Relaxed structures from a DFT study of interstitial Mn in Ga3AlAs4 (P-43m)

They can include metastable forms and reference structures, such as a clean host or a free molecule. Learned potentials proposed many of the starting structures, and made any amorphous part.

A periodic cell (Al12As48Ga36Mn, charge +2, atomic moments summing to 4.4 μB), relaxed in r2SCAN:
97
Lattice="5.6712 11.3425 5.6712 5.6712 5.6712 -11.3425 -5.6712 11.3425 -5.6712" pbc="T T T"
As 1.381 18.406 -15.63
As 1.398 15.574 -12.743
Al -0.004 11.344 -11.342
Ga 2.842 14.162 -11.34
Al -0.005 17.011 -11.342
Ga 2.84 19.854 -11.226
As 4.227 9.947 -9.943
As 1.412 12.763 -9.929
As -1.421 15.598 -9.934
As 4.237 15.597 -9.92
As 1.398 18.414 -9.906
As 4.273 21.291 -9.9
As 7.089 24.1 -9.922
Ga 5.554 8.515 -8.505
Ga 2.814 11.351 -8.502
Ga 0 14.186 -8.523
Ga 5.672 14.198 -8.497
Ga 2.844 17.019 -8.488
Ga 5.677 19.847 -8.489
Ga 2.83 22.692 -8.486
Ga 5.662 25.502 -8.511
As 4.229 7.075 -7.071
As 1.408 9.927 -7.091
As 7.056 9.963 -7.054
As -1.401 12.745 -7.111
As 4.249 12.768 -7.104
As 1.421 15.584 -7.091
As 7.087 15.608 -7.084
As 4.257 18.434 -7.081
As 9.917 18.447 -7.094
As 1.417 21.271 -7.079
As 7.085 21.275 -7.085
As 4.253 24.104 -7.081
Ga -2.836 14.185 -5.786
Al -0.001 5.673 -5.674
Ga 2.818 8.515 -5.669
Al -0.001 11.34 -5.675
Ga 2.851 14.189 -5.667
Ga 8.498 14.196 -5.665
Al 5.671 17.019 -5.668
Al 0.058 17.075 -5.728
Ga 8.484 19.845 -5.674
Ga 2.838 19.853 -5.672
Al 5.614 11.404 -5.612
As 1.412 7.091 -4.257
As -1.402 9.903 -4.272
As 1.435 12.743 -4.272
As -1.384 15.634 -4.286
As 4.263 15.6 -4.253
As 7.079 18.436 -4.252
As 4.254 21.27 -4.26
As 4.251 9.913 -4.249
As 7.099 12.768 -4.246
As 9.919 15.6 -4.237
As 1.424 18.439 -4.241
Ga 2.84 5.679 -2.856
Ga 2.831 22.686 -2.859
Ga 0.001 8.491 -2.828
Ga 5.675 8.518 -2.82
Ga -2.838 11.231 -2.837
Ga 2.853 11.348 -2.827
Mn -2.837 14.184 -2.836
Ga 0.116 14.183 -2.831
Ga 5.67 14.182 -2.831
Ga 2.856 17.021 -2.84
Ga 8.482 17.015 -2.839
Ga 0.005 19.867 -2.843
Ga 5.663 19.853 -2.84
As 1.398 4.276 -1.442
As -1.422 7.081 -1.421
As 4.238 7.098 -1.422
As 1.422 9.925 -1.433
As -1.387 12.73 -1.385
As 4.26 12.763 -1.413
As 1.441 15.62 -1.397
As 7.081 15.599 -1.416
As 4.261 18.433 -1.418
As -1.399 18.458 -1.397
As 1.434 21.27 -1.421
Al -0.007 5.674 -0.005
Ga 2.845 8.527 0.003
Al 5.674 11.348 0
Ga 2.852 14.176 0.008
Ga 8.502 14.181 -0.008
Al 0.004 17.02 0.005
Ga 2.831 19.83 -0.007
Al 0.056 11.287 0.057
As 1.397 7.113 1.398
As 4.258 9.937 1.417
As 1.422 12.772 1.423
As 7.089 12.764 1.41
As 4.257 15.604 1.415
Ga 2.836 5.79 2.837
Ga 2.835 11.341 2.836
Ga 5.667 14.173 2.815
Ga 2.832 17.005 2.833
Al 5.612 11.288 5.612

A periodic cell (Al12As48Ga36Mn, charge +1, atomic moments summing to 3.7 μB), relaxed in r2SCAN with forces of up to 0.20 eV/Å left:
97
Lattice="5.6712 11.3425 5.6712 5.6712 5.6712 -11.3425 -5.6712 11.3425 -5.6712" pbc="T T T"
As 1.417 18.438 -15.591
As 1.411 15.614 -12.779
Ga 2.831 14.187 -11.39
Al -0.008 17.021 -11.366
Ga 2.862 19.869 -11.368
Al 5.672 5.675 -11.331
Al 5.684 17.033 -11.324
As 4.273 9.886 -9.981
As -1.468 15.629 -9.981
As 1.396 18.483 -9.989
As 1.431 12.786 -9.888
As 4.236 15.587 -9.881
As 7.086 18.442 -9.911
As 4.258 21.279 -9.925
Ga 5.678 8.504 -8.5
Ga 2.891 11.226 -8.523
Ga -2.848 11.356 -8.504
Ga 8.503 11.355 -8.49
Ga 5.799 14.116 -8.522
Ga -0.121 14.245 -8.52
Ga 2.773 17.144 -8.516
Ga 0.009 19.852 -8.495
Ga 5.67 19.864 -8.499
Ga 2.851 22.685 -8.491
Ga 8.497 22.688 -8.51
Ga 5.67 25.517 -8.512
Mn 2.851 14.193 -8.119
As 4.243 7.096 -7.1
As 1.414 9.919 -7.092
As 7.092 9.933 -7.086
As 4.422 12.602 -7.131
As -1.429 12.775 -7.082
As 7.098 15.599 -7.084
As 1.249 15.775 -7.13
As 4.254 18.449 -7.076
As 1.421 21.278 -7.084
As 7.09 21.283 -7.074
As 4.267 24.11 -7.073
Al -0.006 5.671 -5.665
Ga -2.835 8.511 -5.676
Ga 2.834 8.501 -5.668
Al 0.007 11.354 -5.683
Ga -2.849 14.19 -5.664
Ga 8.521 14.176 -5.663
Al 5.655 16.996 -5.676
Ga 8.503 19.816 -5.695
Ga 2.832 19.863 -5.659
Al 5.659 22.676 -5.659
Al 5.736 11.274 -5.568
Ga 2.825 14.175 -5.64
Al -0.065 17.08 -5.568
As 1.404 7.103 -4.254
As -1.416 9.941 -4.271
As 1.407 12.766 -4.256
As 4.238 15.598 -4.255
As 7.071 18.427 -4.274
As 4.23 9.916 -4.222
As 7.104 12.776 -4.231
As -1.439 15.591 -4.223
As 9.924 15.605 -4.249
As 1.422 18.458 -4.227
As 4.249 21.284 -4.24
Ga 2.826 5.688 -2.836
Ga -0.008 8.524 -2.84
Ga -2.823 11.348 -2.842
Ga 2.823 11.359 -2.818
Ga 0.011 14.18 -2.823
Ga 5.658 14.179 -2.833
Ga 2.833 17.015 -2.824
Ga 8.493 17.016 -2.844
Ga 5.665 19.84 -2.843
Ga -0.001 19.871 -2.82
As 1.418 4.257 -1.434
As -1.417 7.094 -1.428
As 4.263 7.094 -1.421
As 1.396 9.939 -1.405
As -1.405 12.751 -1.408
As 4.251 12.765 -1.409
As 1.418 15.603 -1.412
As 7.069 15.609 -1.429
As -1.409 18.439 -1.412
As 4.258 18.433 -1.413
As 1.416 21.288 -1.408
Al 0.002 5.666 -0.026
Ga 2.853 8.524 -0.031
Al 5.668 11.342 0.003
Ga 2.836 14.181 0.004
Ga 8.477 14.175 -0.024
Al 0.005 17.017 0.004
As 1.457 7.073 1.351
As 4.25 9.929 1.41
As 7.08 12.766 1.407
As 4.246 15.604 1.421
As 1.417 18.441 1.411
Ga 2.842 11.339 2.83
Ga 5.666 14.176 2.829
As 4.262 12.747 4.245

A periodic cell (Al12As48Ga36Mn, atomic moments summing to 3.1 μB), relaxed in r2SCAN:
97
Lattice="5.6712 11.3425 5.6712 5.6712 5.6712 -11.3425 -5.6712 11.3425 -5.6712" pbc="T T T"
As 1.329 18.442 -15.593
Ga 2.776 17.034 -14.108
As 1.411 15.565 -12.75
As 4.247 18.451 -12.67
As 4.249 24.114 -12.745
Al 0.005 11.344 -11.338
Ga 2.856 14.164 -11.333
Al 0.012 17.003 -11.336
Al 5.67 17.002 -11.317
Ga 2.809 19.875 -11.312
Al 5.668 22.686 -11.343
As 4.263 9.93 -9.946
As 1.41 12.77 -9.927
As 7.073 12.77 -9.926
As -1.411 15.595 -9.922
As 4.246 15.599 -9.91
As 1.401 18.439 -9.916
As 7.082 18.431 -9.918
As 4.25 21.286 -9.913
Ga 2.832 5.668 -8.499
Ga 5.647 8.521 -8.48
Ga -2.825 11.344 -8.49
Ga 2.859 11.35 -8.543
Ga 8.485 11.372 -8.483
Ga 0.003 14.177 -8.486
Ga 5.656 14.17 -8.5
Ga 2.832 17.026 -8.501
Ga 8.498 17.007 -8.507
Ga 5.669 19.854 -8.501
Ga 2.833 22.695 -8.494
Ga 5.664 25.503 -8.52
As 1.504 9.834 -7.175
As 4.26 7.071 -7.074
As 7.071 9.942 -7.077
As -1.375 12.727 -7.057
As 4.243 12.756 -7.083
As 1.411 15.614 -7.085
As 7.081 15.586 -7.096
As 4.256 18.436 -7.083
As 9.916 18.422 -7.093
As 1.414 21.271 -7.091
As 7.09 21.275 -7.088
As 4.256 24.106 -7.078
Al 0.136 11.22 -5.801
Ga 2.834 2.839 -5.666
Ga -2.825 8.53 -5.672
Al 5.652 11.344 -5.659
Ga -2.885 14.228 -5.651
Ga 2.813 14.172 -5.678
Ga 8.489 14.173 -5.659
Al 0.006 17.037 -5.674
Al 5.664 16.99 -5.684
Al 11.318 16.996 -5.675
Ga 8.506 19.844 -5.674
Ga 2.838 19.858 -5.671
Ga 2.858 8.469 -5.645
As -1.372 9.974 -4.293
Mn -1.403 12.728 -4.281
As 1.384 12.729 -4.295
As 4.24 15.59 -4.26
As 9.909 15.589 -4.251
As 1.417 18.448 -4.256
As 7.086 18.407 -4.278
As 4.256 21.274 -4.255
As 1.401 7.088 -4.248
As 4.241 9.932 -4.245
As 7.072 12.759 -4.247
As -1.429 15.688 -4.248
Ga 5.663 19.812 -2.87
Ga -2.832 5.673 -2.837
Ga 2.853 5.682 -2.843
Ga 0.004 8.528 -2.833
Ga 5.662 8.512 -2.831
Ga 2.811 11.343 -2.835
Ga -0.023 14.224 -2.785
Ga 5.659 14.178 -2.831
Ga 2.839 17.023 -2.847
Ga -0.005 19.851 -2.83
As 1.417 4.259 -1.449
As -1.404 7.09 -1.425
As 4.251 7.102 -1.412
As 1.413 9.935 -1.402
As 4.247 12.754 -1.417
As 1.432 15.608 -1.413
As 7.081 15.597 -1.415
As 4.253 18.43 -1.414
As 1.411 21.275 -1.418
Al 0.016 5.668 -0.011
Ga 2.832 8.507 0.012
Al 5.67 11.336 -0.001
Ga 2.836 14.163 0.008
Al 5.667 17.008 0.003
As 4.252 9.93 1.419
As 7.094 12.751 1.413
As 4.251 15.593 1.417
As 1.427 18.435 1.405
Ga 5.667 14.155 2.827

A periodic cell (Al6As24Ga18Mn, charge +2, atomic moments summing to 4.4 μB), relaxed in r2SCAN:
49
Lattice="-5.6712 -5.6712 5.6712 -5.6712 5.6712 5.6712 -5.6712 0 -11.3425" pbc="T T T"
Ga -8.484 -0.012 -8.498
As -9.893 -1.402 -7.056
As -7.102 1.429 -7.091
Ga -8.487 -2.854 -5.669
Al -5.731 -0.052 -5.732
Al -11.34 -0.008 -5.666
Ga -8.529 2.812 -5.67
Al -11.279 5.616 -5.615
As -9.919 -4.243 -4.251
As -7.098 -1.417 -4.252
As -9.936 1.406 -4.255
As -4.288 1.384 -4.288
As -12.737 -1.408 -4.231
As -12.754 4.247 -4.244
Ga -5.686 -2.829 -2.854
Ga -8.525 -0.01 -2.857
Ga -11.344 -2.856 -2.834
Ga -2.838 -0.107 -2.838
Ga -14.159 -0.001 -2.816
Ga -11.339 2.821 -2.836
Ga -5.79 2.835 -2.847
As -4.264 -1.454 -1.405
As -15.581 -1.421 -1.424
As -9.954 -1.403 -1.436
As -12.748 1.417 -1.416
As -7.123 1.398 -1.414
As -9.926 4.252 -1.432
Ga -8.517 -2.837 -0.115
Al -5.618 0.05 -0.053
Al -11.352 -0.002 -0.001
Ga -8.529 2.843 -0.015
As -12.789 -1.41 1.389
As -7.051 -1.395 1.379
As -9.942 1.431 1.401
As -4.254 1.399 1.447
As -7.08 4.221 1.403
Mn -8.504 -2.84 2.832
Ga -5.552 -2.826 2.849
Ga -14.197 -0.006 2.823
Ga -8.502 0.101 2.83
Ga -5.659 2.841 2.849
As -12.753 1.399 4.225
As -7.048 -4.29 4.282
As -9.958 -1.394 4.284
As -7.065 1.428 4.268
Al -11.389 0.05 5.723
Ga -8.484 2.838 5.681
Ga -8.493 -2.84 5.779
As -9.893 1.405 7.087

A periodic cell (Al6As24Ga18Mn, charge +2, net moment 5 μB), relaxed in HSE06 with forces of up to 0.12 eV/Å left:
49
Lattice="-5.6712 -5.6712 5.6712 -5.6712 5.6712 5.6712 -5.6712 0 -11.3425" pbc="T T T"
As -7.122 1.404 -7.082
Ga -8.513 -2.837 -5.774
Al -5.618 0.056 -5.726
Ga -8.529 2.84 -5.68
As -9.963 -4.286 -4.284
As -7.053 -1.385 -4.289
As -9.945 1.43 -4.27
As -4.258 1.405 -4.224
Ga -11.35 2.844 -2.852
Ga -11.453 -2.829 -2.84
Mn -8.505 -2.836 -2.836
Ga -2.814 -0.007 -2.831
Ga -8.506 0.104 -2.836
As -9.96 -1.384 -1.383
As -4.227 -1.401 -1.397
As -12.754 1.405 -1.449
As -7.065 1.43 -1.403
As -9.931 4.224 -1.406
Al -5.662 -0.001 0.005
Ga -8.483 2.839 0.006
Ga -8.5 -2.836 0.099
Al -11.396 0.056 0.055
As -12.752 -1.448 1.405
As -7.068 -1.405 1.433
As -1.428 -1.418 1.423
As -9.889 1.404 1.41
As -4.26 1.419 1.415
As -7.085 4.25 1.425
Ga -11.333 -2.827 2.85
Ga -5.669 -2.848 2.833
Ga -14.177 -0.096 2.835
Ga -2.853 -0.002 2.816
Ga -11.229 2.843 2.838
Ga -5.669 2.826 2.833
Ga -8.487 -0.003 2.853
As -7.096 -4.238 4.248
As -9.911 -1.418 4.247
As -4.273 -1.404 4.237
As -4.256 4.252 4.245
As -12.718 1.386 4.284
As -7.078 1.419 4.253
Al -5.736 5.618 5.612
Ga -8.522 -2.847 5.672
Al -11.278 -0.054 5.73
Al -5.679 -0.001 5.666
Ga -8.489 2.824 5.666
As -7.114 -1.402 7.067
As -9.914 1.432 7.09
Ga -8.527 -0.007 8.499

A periodic cell (Al6As24Ga18Mn, charge +1, net moment 4 μB), relaxed in HSE06:
49
Lattice="-5.6712 -5.6712 5.6712 -5.6712 5.6712 5.6712 -5.6712 0 -11.3425" pbc="T T T"
As -7.072 1.436 -7.093
As -9.911 4.244 -7.089
As -9.752 -1.237 -7.026
Ga -8.39 -2.784 -5.65
Al -5.671 0.016 -5.671
Ga -8.494 2.838 -5.666
Al -11.285 0.106 -5.634
As -9.914 -4.241 -4.275
As -7.028 -1.402 -4.205
As -9.889 1.457 -4.199
As -12.735 4.205 -4.222
Ga -2.918 -0.08 -2.943
Ga -11.316 -2.813 -2.799
Ga -8.479 0.004 -2.822
Ga -11.315 2.836 -2.781
Ga -5.674 2.838 -2.82
As -7.096 -4.256 -1.421
As -9.897 -1.401 -1.407
As -4.252 -1.434 -1.404
As -12.737 1.4 -1.402
As -7.072 1.414 -1.405
As -9.919 4.272 -1.392
Ga -8.497 -2.837 0.001
Al -11.317 0 0.017
Al -5.668 -0.013 0
Ga -8.499 2.822 -0.004
As -9.946 -4.227 1.404
As -12.74 -1.419 1.408
As -7.083 -1.423 1.42
As -9.908 1.414 1.428
As -4.305 1.423 1.445
As -7.073 4.231 1.4
Ga -2.757 0.074 2.74
Ga -5.687 -2.852 2.814
Ga -14.147 -0.038 2.846
Ga -8.494 -0.008 2.839
Ga -11.316 2.811 2.861
Ga -5.696 2.842 2.869
As -7.248 -4.431 4.3
As -9.931 -1.404 4.253
As -7.093 1.412 4.27
Mn -5.674 -2.811 5.296
Ga -8.602 -2.866 5.679
Al -11.355 0.002 5.668
Ga -8.501 2.836 5.678
Al -5.692 5.588 5.687
As -7.08 -1.406 7.077
As -9.936 1.419 7.077
Ga -8.539 0.04 8.526

A periodic cell (Al6As24Ga18Mn, net moment 3 μB), relaxed in HSE06:
49
Lattice="-5.6712 -5.6712 5.6712 -5.6712 5.6712 5.6712 -5.6712 0 -11.3425" pbc="T T T"
As -7.094 1.4 -7.142
Ga -8.505 -2.828 -5.762
Al -5.615 0.048 -5.738
Ga -8.492 2.821 -5.721
As -7.047 -1.392 -4.431
As -9.894 -4.223 -4.267
As -9.935 1.429 -4.302
As -12.736 4.265 -4.274
As -4.242 1.403 -4.245
Ga -11.407 -2.832 -2.891
Ga -8.521 0.088 -2.869
Ga -11.346 2.823 -2.86
Ga -2.797 -0.005 -2.846
Mn -7.954 -2.271 -2.3
As -12.77 1.398 -1.464
As -9.928 4.236 -1.452
As -10.082 -1.406 -1.42
As -4.221 -1.403 -1.426
As -7.069 1.445 -1.433
Al -16.983 0.008 -0.013
Al -5.667 0.002 -0.026
Al -11.367 0.052 0.014
Ga -8.485 2.857 -0.025
Ga -8.505 -2.844 0.065
As -12.76 -1.429 1.369
As -7.07 -1.402 1.42
As -9.877 1.412 1.389
As -4.253 1.414 1.386
As -7.063 4.255 1.399
Ga -11.341 -2.821 2.803
Ga -5.67 -2.835 2.812
Ga -14.183 -0.056 2.792
Ga -8.492 -0.002 2.838
Ga -2.84 -0.011 2.796
Ga -11.247 2.836 2.791
Ga -5.663 2.828 2.816
As -7.063 -4.258 4.242
As -9.924 -1.424 4.228
As -4.268 -1.41 4.207
As -12.724 1.272 4.24
As -7.073 1.419 4.241
Ga -8.516 -2.854 5.623
Al -5.668 -0.01 5.642
Al -11.284 -0.01 5.69
Ga -8.474 2.849 5.651
As -7.114 -1.417 7.021
As -9.9 1.444 7.07
Ga -8.508 -0.017 8.467
As -9.917 -1.42 9.901

A periodic cell (Al6As24Ga18Mn, charge -1, net moment 2 μB), relaxed in HSE06 with forces of up to 0.11 eV/Å left:
49
Lattice="-5.6712 -5.6712 5.6712 -5.6712 5.6712 5.6712 -5.6712 0 -11.3425" pbc="T T T"
As -7.103 1.382 -7.14
Ga -8.508 -2.835 -5.801
Al -11.317 0.012 -5.677
Al -5.616 0.051 -5.722
Ga -8.497 2.797 -5.705
As -7.043 -1.423 -4.473
As -9.883 -4.22 -4.253
As -9.872 1.373 -4.251
As -12.716 4.264 -4.266
Ga -11.449 -2.836 -2.897
Ga -2.801 0.018 -2.851
Ga -11.318 2.796 -2.872
Ga -5.646 -2.773 -2.825
Ga -8.409 0.019 -2.775
Mn -8.12 -2.398 -2.433
As -12.763 1.386 -1.477
As -15.577 -1.424 -1.434
As -10.139 -1.421 -1.425
As -4.199 -1.393 -1.428
As -7.043 1.509 -1.41
As -9.945 4.238 -1.444
Al -5.689 -0.011 -0.055
Ga -8.477 -2.773 0.007
Al -16.972 0.016 -0.01
Al -11.353 0.06 0.022
Ga -8.502 2.879 -0.001
As -9.884 -4.233 1.399
As -12.753 -1.428 1.352
As -7.074 -1.384 1.43
As -4.263 1.401 1.376
As -9.905 1.451 1.426
As -7.065 4.258 1.42
Ga -11.318 -2.793 2.79
Ga -5.673 -2.831 2.81
Ga -14.172 -0.095 2.802
Ga -8.489 0.026 2.838
Ga -2.843 -0.012 2.792
Ga -5.65 2.827 2.821
As -7.057 -4.251 4.248
As -9.907 -1.409 4.223
As -4.28 -1.403 4.203
As -12.728 1.249 4.238
As -7.058 1.429 4.256
Ga -8.524 -2.858 5.623
Al -11.296 -0.028 5.684
Ga -8.462 2.855 5.659
As -7.123 -1.41 7.002
As -9.909 1.444 7.061
Ga -8.508 -0.014 8.461

A periodic cell (Al6As24Ga18Mn, charge -3), relaxed in HSE06:
49
Lattice="-5.6712 -5.6712 5.6712 -5.6712 5.6712 5.6712 -5.6712 0 -11.3425" pbc="T T T"
Ga -8.473 -0.021 -8.529
As -7.025 1.396 -7.16
As -9.872 -1.413 -7.073
As -9.88 4.22 -7.097
Ga -8.413 -2.907 -5.741
Al -11.312 -0.014 -5.667
Al -5.665 -0.036 -5.692
Ga -8.459 2.737 -5.716
Al -11.317 5.636 -5.694
As -10.061 -4.203 -4.36
As -9.898 1.393 -4.266
As -7.095 -1.285 -4.25
Mn -7.917 -3.578 -3.443
Ga -2.822 -0.01 -2.872
Ga -5.626 2.74 -2.882
Ga -11.315 2.824 -2.882
Ga -11.271 -2.772 -2.833
Ga -8.556 -0.053 -2.773
As -4.256 -1.406 -1.452
As -12.704 1.36 -1.543
As -7.059 1.389 -1.426
As -9.913 4.234 -1.426
As -6.993 -4.186 -1.303
As -10.035 -1.312 -1.305
Ga -8.514 -2.772 -0.063
Al -5.654 -0.012 -0.004
Ga -8.464 2.82 -0.026
Al -12.169 0.77 0.831
As -9.868 -4.282 1.348
As -12.721 -1.588 1.378
As -7.052 -1.431 1.421
As -9.807 1.39 1.397
As -4.23 1.41 1.404
As -7.049 4.234 1.409
Ga -11.288 2.807 2.748
Ga -5.628 -2.829 2.846
Ga -14.142 -0.103 2.789
Ga -8.453 -0.011 2.83
Ga -5.653 2.816 2.838
As -7.067 -4.283 4.22
As -9.912 -1.449 4.213
As -7.067 1.405 4.275
Ga -8.479 -2.855 5.636
Al -11.342 -0.029 5.62
Ga -8.542 2.821 5.645
As -7.095 4.22 7.037
As -7.082 -1.428 7.055
As -9.945 1.388 7.07
Ga -8.502 -0.01 8.459

A periodic cell (Al6As24Ga18Mn, charge -3, net moment 4 μB), relaxed in HSE06 with forces of up to 0.10 eV/Å left:
49
Lattice="-5.6712 -5.6712 5.6712 -5.6712 5.6712 5.6712 -5.6712 0 -11.3425" pbc="T T T"
As -7.058 1.396 -7.157
As -9.901 -1.414 -7.099
As -9.882 4.222 -7.1
Ga -8.448 -2.925 -5.798
Al -11.305 -0.008 -5.663
Al -5.644 0.018 -5.712
Ga -8.487 2.731 -5.718
As -10.123 -4.255 -4.302
As -7.076 -1.256 -4.259
As -9.906 1.4 -4.249
Mn -7.942 -3.488 -3.424
Ga -2.82 -0.018 -2.876
Ga -11.309 2.851 -2.879
Ga -11.309 -2.748 -2.804
Ga -8.553 -0.038 -2.773
Ga -5.631 2.741 -2.85
As -12.706 1.356 -1.563
As -4.246 -1.404 -1.427
As -7.077 1.398 -1.414
As -9.907 4.255 -1.424
As -10.049 -1.276 -1.3
As -7.068 -4.246 -1.229
Ga -8.551 -2.74 -0.03
Al -5.665 -0.002 -0.006
Ga -8.466 2.841 -0.015
Al -12.074 0.716 0.735
As -12.683 -1.597 1.334
As -9.876 -4.27 1.378
As -7.05 -1.43 1.417
As -9.791 1.378 1.412
As -4.234 1.41 1.396
As -7.039 4.231 1.415
Ga -14.089 -0.175 2.727
Ga -5.635 -2.843 2.822
Ga -8.431 -0.021 2.846
Ga -2.809 -0.021 2.798
Ga -11.239 2.772 2.796
Ga -5.643 2.801 2.834
As -7.076 -4.271 4.203
As -9.903 -1.451 4.218
As -7.052 1.407 4.275
Ga -8.478 -2.871 5.637
Ga -8.516 2.816 5.641
Al -5.682 5.63 5.61
Al -11.301 -0.038 5.658
As -7.082 -1.431 7.04
As -7.087 4.224 7.038
As -9.919 1.401 7.07
Ga -8.5 -0.027 8.443

A periodic cell (Al6As24Ga18Mn, charge -2, net moment 3 μB), relaxed in HSE06:
49
Lattice="-5.6712 -5.6712 5.6712 -5.6712 5.6712 5.6712 -5.6712 0 -11.3425" pbc="T T T"
As -9.898 -1.412 -7.094
As -7.058 1.401 -7.145
Ga -8.437 -2.929 -5.801
Al -11.314 -0.005 -5.672
Al -5.644 0.017 -5.707
Ga -8.481 2.74 -5.705
As -10.11 -4.282 -4.275
As -7.076 -1.241 -4.251
As -9.911 1.401 -4.252
Mn -7.927 -3.459 -3.455
Ga -2.818 -0.021 -2.87
Ga -5.636 2.741 -2.858
Ga -11.315 2.839 -2.88
Ga -11.305 -2.764 -2.798
Ga -8.563 -0.024 -2.762
As -12.715 1.349 -1.577
As -15.551 -1.446 -1.428
As -4.248 -1.403 -1.43
As -7.076 1.401 -1.41
As -9.914 4.238 -1.42
As -7.079 -4.271 -1.256
As -10.046 -1.298 -1.296
Ga -8.549 -2.765 -0.039
Al -5.654 0.001 -0.002
Ga -8.468 2.833 -0.012
Al -12.068 0.722 0.72
As -9.877 -4.274 1.378
As -12.695 -1.583 1.355
As -7.042 -1.435 1.404
As -9.787 1.377 1.415
As -4.229 1.413 1.402
As -7.044 4.235 1.416
Ga -5.632 -2.829 2.821
Ga -14.11 -0.144 2.758
Ga -8.427 -0.037 2.838
Ga -2.81 -0.021 2.805
Ga -11.244 2.779 2.783
Ga -5.644 2.819 2.836
As -7.071 -4.27 4.204
As -9.905 -1.45 4.216
As -7.059 1.407 4.264
Ga -8.479 -2.857 5.633
Ga -8.514 2.831 5.641
Al -5.684 5.627 5.608
Al -11.297 -0.042 5.662
As -7.073 -1.438 7.036
As -7.089 4.229 7.042
As -9.915 1.402 7.067
Ga -8.501 -0.042 8.429

A periodic cell (Al6As24Ga18Mn, charge -1, net moment 2 μB), relaxed in HSE06 with forces of up to 0.12 eV/Å left:
49
Lattice="-5.6712 -5.6712 5.6712 -5.6712 5.6712 5.6712 -5.6712 0 -11.3425" pbc="T T T"
As -7.1 -1.42 -9.911
As -7.09 1.416 -7.095
Ga -8.547 -2.779 -5.781
Al -5.662 0.014 -5.69
Ga -8.494 2.842 -5.666
As -10.079 -4.189 -4.427
As -9.931 1.435 -4.264
As -4.259 1.407 -4.257
As -7.09 -1.438 -4.243
Ga -11.441 -2.788 -2.884
Mn -8.555 -3.184 -2.828
Ga -14.183 0.025 -2.826
Ga -2.817 0.024 -2.842
Ga -8.515 0.057 -2.836
Ga -11.335 2.84 -2.828
Ga -5.67 2.823 -2.844
As -15.576 -1.422 -1.431
As -9.947 -1.409 -1.415
As -4.234 -1.368 -1.41
As -12.75 1.423 -1.408
As -7.073 1.425 -1.408
As -9.925 4.234 -1.391
Ga -8.462 -2.882 0.037
Al -11.37 0.031 0.038
Al -5.654 0.023 0.006
Ga -8.502 2.808 0.004
As -12.759 -1.417 1.431
As -7.085 -1.381 1.405
As -9.908 1.399 1.429
As -4.245 1.442 1.399
As -7.1 4.235 1.434
Ga -5.683 -2.808 2.815
Ga -2.842 0.023 2.806
Ga -5.662 2.844 2.833
Ga -14.174 -0.002 2.875
Ga -8.484 0.007 2.857
Ga -11.264 2.797 2.892
As -7.07 -4.253 4.238
As -9.907 -1.434 4.237
As -4.29 -1.342 4.208
As -7.085 1.443 4.26
As -12.575 1.387 4.416
Ga -8.493 -2.835 5.646
Al -5.729 5.579 5.605
Al -5.683 0.024 5.668
Ga -8.518 2.858 5.67
Al -11.246 -0.099 5.767
As -7.136 -1.357 7.058
As -9.913 1.434 7.108

A periodic cell (Al6As24Ga18Mn, charge +2, net moment 5 μB), relaxed in DD-RSH-CAM:
49
Lattice="-5.6712 -5.6712 5.6712 -5.6712 5.6712 5.6712 -5.6712 0 -11.3425" pbc="T T T"
As -7.126 1.402 -7.083
Ga -8.514 -2.831 -5.785
Al -5.612 0.069 -5.735
Ga -8.529 2.84 -5.68
As -9.978 -4.303 -4.304
As -7.033 -1.368 -4.306
As -9.95 1.425 -4.277
As -4.26 1.402 -4.225
Ga -11.349 2.841 -2.854
Ga -11.461 -2.83 -2.842
Mn -8.505 -2.834 -2.837
Ga -2.815 -0.006 -2.827
Ga -8.506 0.112 -2.837
As -9.978 -1.367 -1.366
As -4.228 -1.399 -1.39
As -12.751 1.402 -1.448
As -7.061 1.425 -1.396
As -9.939 4.225 -1.401
Al -5.659 0 0.005
Ga -8.484 2.84 0.005
Ga -8.499 -2.831 0.11
Al -11.401 0.068 0.064
As -12.745 -1.447 1.401
As -7.061 -1.395 1.431
As -1.425 -1.418 1.421
As -9.885 1.402 1.41
As -4.262 1.418 1.411
As -7.086 4.251 1.427
Ga -5.67 -2.845 2.834
Ga -14.178 -0.105 2.835
Ga -2.854 -0.004 2.812
Ga -11.221 2.842 2.84
Ga -5.67 2.824 2.834
Ga -11.333 -2.83 2.851
Ga -8.486 -0.004 2.857
As -9.915 -1.418 4.25
As -4.28 -1.394 4.238
As -7.09 -4.242 4.251
As -12.704 1.369 4.302
As -7.077 1.417 4.258
Al -5.74 5.607 5.603
Ga -8.519 -2.849 5.668
Al -11.273 -0.064 5.739
Al -5.683 0 5.666
Ga -8.492 2.822 5.67
As -7.112 -1.4 7.06
As -9.92 1.43 7.09
Ga -8.524 -0.006 8.495
As -9.925 -1.42 9.913

A periodic cell (Al6As24Ga18Mn, charge -1, net moment 2 μB), relaxed in DD-RSH-CAM with forces of up to 0.17 eV/Å left:
49
Lattice="-5.6712 -5.6712 5.6712 -5.6712 5.6712 5.6712 -5.6712 0 -11.3425" pbc="T T T"
As -7.069 -1.396 -9.939
As -7.119 1.395 -7.1
Ga -8.453 -2.838 -5.803
Al -5.578 0.088 -5.76
Al -11.315 0.019 -5.679
Ga -8.504 2.848 -5.68
As -6.878 -1.449 -4.461
As -9.919 -4.242 -4.286
As -9.913 1.428 -4.271
As -4.232 1.396 -4.221
Ga -8.508 -0.008 -2.854
Ga -11.316 2.853 -2.864
Ga -11.436 -2.836 -2.827
Mn -8.466 -2.583 -2.831
Ga -2.794 -0.006 -2.823
As -12.737 1.391 -1.488
As -4.227 -1.392 -1.407
As -7.075 1.421 -1.443
As -9.903 4.256 -1.434
As -10.101 -1.443 -1.24
Al -5.667 0.023 -0.03
Ga -8.472 2.844 -0.033
Ga -8.519 -2.821 0.099
Al -11.41 0.088 0.066
As -12.749 -1.419 1.407
As -7.044 -1.39 1.407
As -9.854 1.393 1.391
As -4.248 1.431 1.383
As -7.072 4.269 1.397
Ga -11.333 -2.829 2.828
Ga -5.647 -2.828 2.819
Ga -14.164 -0.054 2.818
Ga -8.458 -0.002 2.838
Ga -2.848 -0.002 2.799
Ga -5.653 2.849 2.816
Ga -11.195 2.85 2.773
As -7.055 -4.237 4.247
As -9.913 -1.398 4.232
As -4.255 -1.395 4.237
As -7.055 1.428 4.249
As -12.715 1.435 4.254
Ga -8.496 -2.824 5.644
Al -11.304 -0.016 5.676
Ga -8.476 2.846 5.657
As -7.072 -1.399 7.042
As -9.912 1.431 7.062
Ga -8.507 -0.012 8.453
As -9.907 -1.4 9.904
Al -11.341 -0.011 11.308
